First-principles data

HfAl2Ga (F222) by DFT (r2SCAN) (remark: doubtful) => extinction coefficient at 589 nm 1.953
Cu3Au2Sn (C2, monoclinic) by DFT-PBEsol (remark: doubtful: two programs disagree under PBEsol) => extinction coefficient at 589 nm 3.854, refractive index at 193 nm 1.408
SnSO (P213, cubic) by DFT (r2SCAN) (remark: doubtful) => extinction coefficient at 589 nm 0.437
Sc2In3AlN6 (P31m, trigonal), O incorporated on the N sublattice (ON) (next to 3 In and 1 Sc), 5.56% O substitution by DFT (r2SCAN) (remark: doubtful) => extinction coefficient at 589 nm 0.064
InAl3GaSb5 (Cm, monoclinic) by MGGAC (remark: doubtful) => extinction coefficient at 589 nm 0.043
Bi2Sb2SeTe5 (P2/m, monoclinic) by HLE16 (remark: doubtful) => extinction coefficient at 589 nm 3.726
Si2Sb2Te3S3 (P1, triclinic) by HSEsol (remark: doubtful) => extinction coefficient at 589 nm 1.248
TiNb2Ge2 (P4/mbm, tetragonal) by DFT (r2SCAN) (remark: doubtful: two programs disagree under PBEsol) => extinction coefficient at 589 nm 2.974